Q: What does optB86b-vdW give for SnSSe stacked AbC BaC on a ZrS2 layer, its S side down and Se side up (S-Sn-Se) (sites lettered from the bottom, anions in capitals, strained to a common lattice) (remark: not checked against measurements)?
A: The electrostatic potential step Δφ across the slab (vacuum above minus below) is 285.4 mV, the ω_shear (rigid layers) is 15.2 1/cm and the interlayer breathing frequency ωLB in the rigid-layer model is 33.8 1/cm.

Q: What does r2SCAN on r2SCAN+rVV10 geometries give for a surface O atom (bonded to 2 Al, and to C of the adsorbate; 0.4 Å above the adsorbate-free surface's top heavy atom) beside intact adsorbed dicobalt hexacarbonyl tert-butylacetylene on bare α-Al2O3(0001) (coverage 0.73 per nm²) (remark: a bond of the surface opens)?
A: The ground-state Bader charge of O is -1.41 e and the Q_Bader of O (final state, incl. core-hole charge) is -0.84 e.

Q: What does ωB97X-D3(BJ) give for the reactant complex of the gas-phase ligand exchange Ti(CH3)CpCl2 + Al(CH3)3 → Ti(CH3)2CpCl + Al(CH3)2Cl (singlet)?
A: The Ti–Cl separation for the bond that undergoes scission in the reaction is 2.28 angstrom, the Mayer bond order for the titanium–chlorine bond that undergoes cleavage in the reaction is 0.87, the Al–C separation for the bond that undergoes scission in the reaction is 1.97 angstrom, the Mayer bond order for the aluminum–carbon bond that undergoes cleavage in the reaction is 1.04, the Ti–C separation for the bond created by the reaction is 4.23 angstrom and the MBO of the Ti–C bond that forms in the reaction is 0.00.

Task: estimate the r2SCAN+rVV10 result for Al0.67Sc0.33N (wurtzite, anion-site occupancy: C 2.08%, O 2.08%) (stress-free, one quasi-random Al32Sc16CN46O cell, lowest unconstrained path found for polarization reversal in 48 formula units).
Answer: V‡ per cation site 23.24 Å^3, c/a at the transition state 1.508 and calculated bandgap (at the transition state) 2.82 eV

Q: What does r2SCAN ΔSCF on HSE06 geometries give for an Al atom (bonded to 5 O at 1.77 to 1.91 Å; 1.7 Å from the defect's centre; 4.1 Å into the amorphous Al2O3 from the interface) at an O vacancy (charge +2; 2.6 Å into the amorphous Al2O3 from the interface) in a stack of amorphous Al2O3 layer on beta-Ga2O3(-201) (remark: atoms' shifts narrowly missed their lab check; one small model of the interface; the glass has partly ordered; includes a wider rearrangement of the stack; the frozen core made Al's shifts 12% off in test molecules)?
A: The Al 2p core-level shift with respect to the mean binding energy in the interior of a-Al2O3 without the defect is 0.88 eV.

Q: What does ωB97M-V//ωB97X-D3(BJ) give for the gas-phase dissociation V(NtBu)I3⁺ → VI3 + NtBu⁺ (rearranged) (remark: not checked against measurements; the double hybrid and the other functionals disagree)?
A: The ΔE_diss(0 K) is 0.83 eV.

Q: What does rev-vdW-DF2 give for the reaction Ni(CH2CHCH2)2* + H* → Ni(CH2CHCH2)* + CH3CHCH2* on Ni-terminated δ-Ni2Si(100) (axes b < a < c) precovered with 7.6 H per nm² (1.05 nm² cell) (remark: this method missed its lab check on clean surfaces' barriers; the layer rearranges into a higher form than its reference, and a lower one may exist; it binds differently on the clean surface)?
A: The ETS(covered) − ETS(clean), both relative to the gas phase is 0.60 eV.

Task: estimate the ωB97M-V/SMD//B3LYP-D4 result for the reaction of HF(aq) with the low-k SiOCH model cluster Si(OH)3-CH3 that cleaves the Si–C bond (6 further explicit waters, etchant at 1 mol/L, associative path) (remark: this method missed its lab check).
Answer: G_rel of the reactant complex (RC) at 25 °C, with the infinitely separated reactants set to zero 19.4 kJ mol⁻¹, Gibbs energy of activation for TS1 measured from the separated reactants (Si-F formation and H transfer, 25 °C) 67.4 kJ mol⁻¹, ΔG(separated reactants → intermediate adduct) at 25 °C 31.3 kJ mol⁻¹, relative Gibbs energy of TS2 at 25 °C (Si-C cleavage and 3 H transfers, separated reactants = 0) 164.5 kJ mol⁻¹ and free energy of the product complex with respect to the isolated reactants at 25 °C -88.1 kJ mol⁻¹